Calculated properties

Calculations on the initial uptake of HfCl4 after the inhibitor (dimethylamino)trimethylsilane (100 Pa; a layer with a one-molecule gap in each cell wherever it stays, which leaves bare Al2O3 with none) on bare Cu(111) versus bare amorphous Al2O3 (precursor at 10 Pa) with transition-state theory on optB88-vdW//r²SCAN+rVV10 (no better than guessing on published processes) (remark: r2SCAN+rVV10 missed its lab check on sticking probabilities; first steps on ideal surfaces, not a film's selectivity; one patch of a glass that a learned potential made; the limits are for a further step that takes 1 s or no time; this approach missed its lab check on selectivity; uptake on bare Al2O3 may be too high) yield a lower limit of log10 of the uptake rate on Cu(111) over that on bare Al2O3 (150 °C) of -8.1, a lower limit of log10 of the uptake rate on Cu(111) over that on bare Al2O3 (250 °C) of -9.6, a lower limit of log10 of the uptake rate on Cu(111) over that on bare Al2O3 (350 °C) of -10.6, a upper limit of log10 of the uptake rate on Cu(111) over that on bare Al2O3 (150 °C) of 0.0, a upper limit of log10 of the uptake rate on Cu(111) over that on bare Al2O3 (250 °C) of 0.0 and a upper limit of log10 of the uptake rate on Cu(111) over that on bare Al2O3 (350 °C) of 0.0.